DFT results

Formula, Symmetry, Case, Functional, Remark, Result, experimental value
ZrN, Fm-3m, "interstitial F, under 1 bar of F2, if no compound forms", PBEsol on rescaled r2SCAN geometries, not checked against measurements, "log₁₀ c_eq (dissolved F atoms per host atom, T = 100 °C) -9.1; log₁₀ c_eq (dissolved F atoms per host atom, T = 400 °C) -7.2; log₁₀ c_eq (dissolved F atoms per host atom, T = 800 °C) -6.3", -
"aminated monoclinic HfO2(001), with 3.8 bridging NH2 and 3.8 bridging OH per nm²", -, "etch step *Hf + *NH2 + HCl(g) → *Hf-Cl + NH3(g) (HCl turning NH2 into NH3), 1.06 nm² cell", ωB97M-V//r2SCAN+rVV10, "not checked against measurements; the surface is metastable, as it has a lower form", "adsorption energy before reaction (negative if bound) -0.26 eV; overall reaction energy, separated reactants to separated products -0.18 eV; reaction energy ΔE = E(separated products) − E(separated reactants), best site found -0.57 eV; energy of the adsorbed products relative to the separated reactants, before desorption -1.45 eV", -
the gas-phase dissociation Si(OMe)3(StBu)⁺ → Si(OMe)2(StBu) + OCH3⁺ (rearranged), -, -, ωB97M-V//ωB97X-D3(BJ), not checked against measurements, dissociation energy at 0 K 4.11 eV, -
Al3Zr, I4/mmm, "Mg_{Zr}, Al3Zr-type structure", RPBE + defect scattering theory, not checked against measurements, isotropic average of the dilute-limit defect resistivity per at.% 32.2 μΩ cm per at.%, -
a regular Hf-O bond near the interface of amorphous HfO2 on amorphous InGa3Zn2O8, -, "1.6 Å into the amorphous HfO2 from interface 2, total charge 0, reaction: Hf-O + HF → Hf-F + H-O", r2SCAN+rVV10, "one path at one site in one model; the start was held apart, and is no minimum; not checked against measurements", energy of reaction (final minus initial state) -1.10 eV, -
h-BN, -, S_{N}, r2SCAN+rVV10 with HSE06 band edges, the host's gap may be too narrow; this method missed its lab check, donor level (0/+1) above E_v 3.89 eV; donor ionization energy (0/+1) 1.62 eV; acceptor ionization energy (−1/0) 4.40 eV; acceptor level (−1/0) below E_c 1.11 eV, "BN (cubic, F-43m): defect level below the conduction band 0.32 eV (single crystal, for S, donor, activation energy)"
a-SiO2 surface at a coverage of 4.1 OH/nm², -, "band of the antisymmetric Si-O stretch of OH bonded to Si (mixed with the bend of OH bonded to Si; motion of the slab's own bonds; one mode per cell) at the reacting site after the step O-H* + SiMe3Cl → O-SiMe3* + HCl, computational cell 1.5 nm² in area", r2SCAN+rVV10, "one small patch, and a learned potential made the glass; the product may have lower forms", average length of the stretching bonds 1.606 angstrom; longitudinal Cartesian force constant between the bonded atoms 30.0 eV/Å²; band composition (share of the assigned motion) 41 %, -
Si2N2O in non-crystalline form, -, "reaction Si-O + HBr → Si-Br + H-O of one molecule with one Si-O bond, for one representative 1.63 Å Si–O bond, attacked Si coordinated by 2 O and 2 N, leaving O by 2 Si, Si–O–Si angle 135°", PBE0-D3(BJ) on r2SCAN+rVV10 geometries, the same calculation in r2SCAN+rVV10 missed its lab check on reaction energies; a learned potential made the glass, "reaction energy ΔE referenced to the isolated molecule and the bare glass, negative if favorable 1.88 eV", -
fourth transition state in the aqueous cleavage of the Si-N bond of Si(NH2)(OH)2-NHSiH3 (a cluster model of silicon nitride) by HF, -, "3 further explicit waters, etchant at 1 mol/L, associative path; at this point: Si-N breaks", B3LYP-D4/C-PCM, -, length of the Si–N bond to the leaving group 2.444 angstrom; imag. freq. (abs. value) 154 cm^-1, -
AlClI2 adsorbed on Al/Sc-terminated Al3Sc(111), -, -, r2SCAN+rVV10//rev-vdW-DF2, the same calculation in rev-vdW-DF2 missed its lab check, "binding energy to the surface (negative if bound) -2.34 eV; formation energy referenced to solid Al and gas-phase HCl, HI and H2 -5.26 eV", -
F_O in amorphous In-Ga oxide (In:Ga = 1:1), -, at an O position whose bonds measured 1.88 and 1.93 Å to Ga and 2.17 Å to In before the defect was introduced, hybrid DFT (HSE06), a learned potential made the glass; not checked against measurements; one site in one model; includes a lasting rearrangement of the glass, transition level (−1/+1) below E_c -1.14 eV, -
gas-phase reaction TiCp(OMe)3 + H2 → TiH(OMe)3 + CpH, -, -, transition-state theory on r2SCAN-D4//PBE0-D3(BJ), not checked against measurements, common logarithm of the pseudo-unimolecular rate constant in s⁻¹ at 200 °C with the co-reactant at 100 Pa -16.0; common logarithm of the pseudo-unimolecular rate constant in s⁻¹ at 300 °C with the co-reactant at 100 Pa -12.5; common logarithm of the pseudo-unimolecular rate constant in s⁻¹ at 400 °C with the co-reactant at 100 Pa -10.1, -